Calculated properties

## GaAsSe (R-3m), temperature: 600, bands: hse06, carriers: electrons, doping: 19
perturbation theory (r²SCAN) results
electronic contribution to the dielectric constant as entered in AMSET: 8.5

## monoclinic Ga2O3
perturbation theory (r²SCAN) results
electronic contribution to the dielectric constant as entered in AMSET: 3.8

## Cu2HgSiTe4 (Pmn2_1)
perturbation theory (r²SCAN) results
electronic contribution to the dielectric constant as entered in AMSET: 12.3

## Mg3CdSb8 (C222), temperature: 600, bands: hse06, carriers: holes, doping: 19
perturbation theory (r²SCAN) results
electronic contribution to the dielectric constant as entered in AMSET: 14.4

## Be3As2 (I-42d), temperature: 300, bands: hse06, carriers: electrons, doping: 19
perturbation theory (r²SCAN) results
electronic contribution to the dielectric constant as entered in AMSET: 9.9

## AlSb, temperature: 600, bands: hse06, carriers: electrons, doping: 19
perturbation theory (r²SCAN) results
electronic contribution to the dielectric constant as entered in AMSET: 10.2

## GaGe2SbTe6 (R3), temperature: 600, bands: hse06, carriers: electrons, doping: 19
perturbation theory (r²SCAN) results
electronic contribution to the dielectric constant as entered in AMSET: 17.5

## HgCd2ZnSb4 (I2_12_12_1)
perturbation theory (r²SCAN) results
electronic contribution to the dielectric constant as entered in AMSET: 9.8

## TlBiTeSe (R3m), temperature: 300, bands: hse06, carriers: holes, doping: 19
perturbation theory (r²SCAN) results
electronic contribution to the dielectric constant as entered in AMSET: 19.1

## Ga2Te5 (P2_1/c)
perturbation theory (r²SCAN) results
electronic contribution to the dielectric constant as entered in AMSET: 13.6

## ilmenite-type ZnGeO3, temperature: 300, bands: hse06, carriers: electrons, doping: 19
perturbation theory (r²SCAN) results
electronic contribution to the dielectric constant as entered in AMSET: 4.0

## LaHTe (P-6m2), temperature: 900, bands: hse06, carriers: electrons, doping: 19
perturbation theory (r²SCAN) results
electronic contribution to the dielectric constant as entered in AMSET: 8.5

## CuAuInAlTe4 (I-4), temperature: 600, bands: hse06, carriers: electrons, doping: 19
perturbation theory (r²SCAN) results
electronic contribution to the dielectric constant as entered in AMSET: 11.7

## Sb4Se5S (R3m), temperature: 600, bands: hse06, carriers: holes, doping: 19
perturbation theory (r²SCAN) results
electronic contribution to the dielectric constant as entered in AMSET: 21.5

## TlGaTe2 (I4/mcm), temperature: 600, bands: hse06, carriers: electrons, doping: 19
perturbation theory (r²SCAN) results
electronic contribution to the dielectric constant as entered in AMSET: 11.1

## Mg3HgAs16 (C2), temperature: 300, bands: hse06, carriers: holes, doping: 19
perturbation theory (r²SCAN) results
electronic contribution to the dielectric constant as entered in AMSET: 13.3

## HgInAlTe4 (I-4), temperature: 600, bands: hse06, carriers: holes, doping: 19
perturbation theory (r²SCAN) results
electronic contribution to the dielectric constant as entered in AMSET: 9.0

## Tl4SrTe3 (I4/mcm), temperature: 600, bands: hse06, carriers: holes, doping: 19
perturbation theory (r²SCAN) results
electronic contribution to the dielectric constant as entered in AMSET: 13.5

## MgCdTe4 (R-3), temperature: 900, bands: hse06, carriers: electrons, doping: 19
perturbation theory (r²SCAN) results
electronic contribution to the dielectric constant as entered in AMSET: 10.5

## CsRh5S8 (C2/m), temperature: 600, bands: hse06, carriers: holes, doping: 19
perturbation theory (r²SCAN) results
electronic contribution to the dielectric constant as entered in AMSET: 15.0

## Si2Te3 (P1), temperature: 900, bands: hse06, carriers: electrons, doping: 19
perturbation theory (r²SCAN) results
electronic contribution to the dielectric constant as entered in AMSET: 7.1

## AgCdInS3 (Cm)
perturbation theory (r²SCAN) results
electronic contribution to the dielectric constant as entered in AMSET: 6.4

## K2InGaSn4 (Cc), temperature: 900, bands: hse06, carriers: electrons, doping: 19
perturbation theory (r²SCAN) results
electronic contribution to the dielectric constant as entered in AMSET: 19.7

## As2Te2Se (P21/c), temperature: 600, bands: hse06, carriers: electrons, doping: 19
perturbation theory (r²SCAN) results
electronic contribution to the dielectric constant as entered in AMSET: 13.2

## Cu2ZnTiTe4 (P-42m), temperature: 600, bands: hse06, carriers: holes, doping: 19
perturbation theory (r²SCAN) results
electronic contribution to the dielectric constant as entered in AMSET: 8.3

## MgSb2Te4 (R-3m)
perturbation theory (r²SCAN) results
electronic contribution to the dielectric constant as entered in AMSET: 20.0

## LuCuZnAs2 (P3m1), temperature: 900, bands: hse06, carriers: electrons, doping: 19
perturbation theory (r²SCAN) results
electronic contribution to the dielectric constant as entered in AMSET: 16.4

## Ag2CdGeTe4 (Pc)
perturbation theory (r²SCAN) results
electronic contribution to the dielectric constant as entered in AMSET: 10.3

## Mg6NiO8 (Fm-3m)
perturbation theory (r²SCAN+U) results
electronic contribution to the dielectric constant as entered in AMSET: 3.7

## I-Cu2WSe4, temperature: 900, bands: hse06, carriers: electrons, doping: 19
perturbation theory (r²SCAN) results
electronic contribution to the dielectric constant as entered in AMSET: 7.3

## stannite Cu2CdSiTe4 (I-42m), temperature: 300, bands: hse06, carriers: holes, doping: 19
perturbation theory (r²SCAN) results
electronic contribution to the dielectric constant as entered in AMSET: 10.8

## MgSn4Te5 (I4/m), temperature: 600, bands: hse06, carriers: holes, doping: 19
perturbation theory (r²SCAN) results
electronic contribution to the dielectric constant as entered in AMSET: 35.4